Calculated properties

DFT (r2SCAN) run on amorphous Ga-Zn oxide (Ga:Zn = 2:1), Ga atom (bonded to 4 O at 1.82 to 1.91 Å) (the lower in coupling of 2 such), defect-free, quenched sample 8 (remark: such values missed their lab check; a learned potential made the glass) finished: ⁷¹Ga quadrupole coupling constant (C_Q) = 15.4 MHz, η (EFG) = 0.57
harmonic transition-state theory on rev-vdW-DF2 run on reaction Al(Me-amd)(CH3)* → Al(CH3)* + Me-amd* on Al/Cu-terminated θ-CuAl2(101), Me-amd: N,N'-dimethylacetamidinate (remark: this method missed its lab check on barriers) finished: decadic logarithm of the forward rate coefficient in s⁻¹ at 200 °C = 6.6, decadic logarithm of the forward rate coefficient in s⁻¹ at 300 °C = 7.5, decadic logarithm of the forward rate coefficient in s⁻¹ at 400 °C = 8.0, log10 of the backward rate constant in site⁻¹ s⁻¹ at 300 °C and unit coverages = 10.2
binary-encounter-Bethe (BEB) theory on G0W0 levels//ωB97X-D3(BJ) run on gaseous SbH2(NMe2), name: (dimethylamido)dihydridoantimony (remark: not checked against measurements) finished: total electron-impact ionization cross section Q_ion(70 eV) = 14.2 Å², total electron-impact ionization cross section Q_ion(100 eV) = 13.5 Å², total electron-impact ionization cross section Q_ion(200 eV) = 10.3 Å², total electron-impact ionization cross section Q_ion(500 eV) = 5.88 Å², total electron-impact ionization cross section Q_ion(1000 eV) = 3.52 Å²
r2SCAN+rVV10 run on OH-terminated α-cristobalite SiO2(101) with 4.9 single Si-OH groups per nm², gain peak (mostly the O-H stretch of OH bonded to Si) in the infrared difference spectrum (after less before, reacting groups only, field normal to the surface, 20 cm-1 line width) of the step Si-O-H* + HfCl4 → Si-O-HfCl3* + HCl (earlier: SiCl4 binds at O-H and loses Cl as HCl, then H2O replaces the grafted group's Cl with OH, releasing HCl (three times)), cell covering 1.6 square nanometres (remark: such values missed their lab check in r2SCAN+rVV10; the product may have lower forms) finished: harmonic vibrational wavenumber ν̃ = 3876 cm⁻¹
hybrid DFT (HSE06) run on monoclinic ZrO2 (P2_1/c), defect pair of aluminum incorporated on the zirconium sublattice and aluminum incorporated on the zirconium sublattice, charge -1, spin 1/2, about C1 symmetry, nucleus: Zr with 7 O at 2.09 to 2.25 Å, 3.42 Å from the atom with the most spin (remark: this charge is never the stable one; the isotropic part lacks core polarization) finished: b(⁹¹Zr) (axial hf coupling, A∥ = a + 2b) = -0.11 MHz
hybrid DFT (HSE06) run on GaP, defect pair of cadmium incorporated on the gallium sublattice and cadmium incorporated on the gallium sublattice, charge -1, spin 1/2, about C2v symmetry, nucleus: Cd with 4 P at 2.48 to 2.52 Å, part of the defect, 2.52 Å from the atom with the most spin, mean of 2 alike finished: ∫(ρ↑ − ρ↓) dV over the atom's Voronoi cell = 0.038 electrons, local s-channel spin population (PAW-sphere projection) = -0.005 electrons, p-orbital spin population in the atom's PAW sphere = 0.019 electrons, d-projected spin magnetization within the atom's PAW sphere = 0.017 electrons, atomic f spin population ρf (PAW sphere) = 0.001 electrons
r2SCAN+rVV10 run on hydroxylated α-Al2O3(0001), with 5.1 terminal OH and 5.1 bridging OH per nm², etch step *Al + *OH + HBr(g) → *Al-Br + H2O(g) (HBr turning OH into H2O), 1.37 nm² cell (remark: not checked against measurements; other bonds change too) finished: energy of the separated products relative to the separated reactants = 0.02 eV, relative energy of the adsorbed product state (separated reactants = 0) = -1.02 eV
PBEsol at r2SCAN's lattice run on AlN, defect pair of germanium incorporated on the aluminum sublattice and interstitial nitrogen, charge -2, Cs symmetry, local vibrational mode: the highest of 2, mostly of atoms other than the defect's N finished: ω_harm = 1020 cm⁻¹
DFT (r2SCAN) run on Sb at the Σ3 (111)[1-10] symmetric tilt grain boundary in bcc Mo, one solute atom per 0.69 nm² (remark: not checked against measurements) finished: free-surface segregation energy, ΔE_seg^FS, relative to substitutional solute in bulk Mo, for the lowest-energy site on either fracture surface (negative = segregation favored) = -3.23 eV
DFT (r2SCAN) run on amorphous In-Ga oxide (In:Ga = 1:1), Ga atom (bonded to 4 O; 3.83 Å from the defect) at an O vacancy (charge 0; the missing O was bonded to 3 Ga; nearest metals Ga at 1.5 Å, Ga at 1.6 Å, Ga at 2.4 Å, In at 3.4 Å and Ga at 3.4 Å) (remark: not checked against measurements; a learned potential made the glass; with the core hole its sign may differ) finished: initial-state gallium 1s core-electron binding energy minus its mean value in the film without defects = 0.20 eV, initial-state Ga 1s core-level binding energy shift relative to the same atom in the defect-free structure = -0.12 eV
DFT (PBEsol) run on HfSiO4 (I41/amd), In migration by the interstitial mechanism, path: the lowest for long-range travel along one line, charge +1 (remark: a rival form or path lies close; not checked against measurements) finished: lowest principal value of the elastic dipole difference, saddle point minus orientation-averaged ground state (positive = expansive) = -2.8 eV, middle principal value of the elastic dipole difference between the transition state and the orientational average of the ground state, positive for expansion = 0.0 eV, highest principal value of the activation elastic dipole tensor (saddle point minus orientation-averaged ground state, positive for expansion) = 1.8 eV
DFT (r2SCAN) run on TaAl3 (I4/mmm), D0₂₂, uniaxial deformation normal to (100) with the transverse lattice clamped (remark: past the first instability in r2SCAN) finished: true tensile stress σ at ε = 18% = 30.1 GPa, true tensile stress σ at ε = 21% = 31.6 GPa, true tensile stress σ at ε = 24% = 32.2 GPa, true tensile stress σ at ε = 27% = 32.0 GPa, true tensile stress σ at ε = 30% = 31.3 GPa
RPBE on r2SCAN+rVV10 geometries run on ferroelectric orthorhombic (Pca2_1) Hf0.5Zr0.5O2(111) sandwiched between short-circuited Ir(111) electrodes, 6 cation planes thick, ordered alloy, fcc Ir strained to fit the film, abrupt single-domain model, polarization counted from cubic fluorite, with 1/2 F added for each outermost cation at its top interface, at the top electrode (remark: the same calculation in r2SCAN+rVV10 missed its lab check; includes any change in the interface's bonding) finished: n-type Schottky barrier for P away from the electrode relative to P toward it = -0.12 eV
hybrid DFT (HSE06) run on HfO2/SiO2 bilayer on (001)-oriented Si0.75Ge0.25 epitaxially strained to the Si lattice, Si atom (bonded to 1 H at 1.46 Å and 3 O at 1.63 Å; bonded to the added H; 2.1 Å into the amorphous SiO2 from the Si0.75Ge0.25/SiO2 interface at the channel's lower face) at interstitial H (charge -1; 2.0 Å into the amorphous SiO2 from the Si0.75Ge0.25/SiO2 interface at the channel's lower face) in a stack (remark: one small model of the interface; the alloy is an ordered stand-in; atoms move off their sites) finished: ground-state intrinsic atomic orbital (IAO) charge on the silicon atom = 1.55 e
r2SCAN molecular dynamics run on uncovered W(110) substrate, one impact of a neutral 75 eV Ar atom, normal incidence, aimed 0.1 Å from the center of the widest gap in the top layer, impact parameters 1.57 and 1.73 Å to two top-layer W atoms, slab temperature 0 K, depth measured from the topmost host atom (negative above it) (remark: one trajectory, not a mean) finished: r(projectile–nearest atom) at t = 319.7 fs = 4.44 Å
RPBE run on Fe (Im-3m), Ni_Fe at the 1/2⟨111⟩ screw dislocation, b = 1/2⟨111⟩, line direction ⟨111⟩, defect spacing of 7.4 Å along the line finished: shortest interatomic distance to Ni in the bulk crystal = 2.48 Å, Löwdin charge of Ni in the bulk = 0.30 e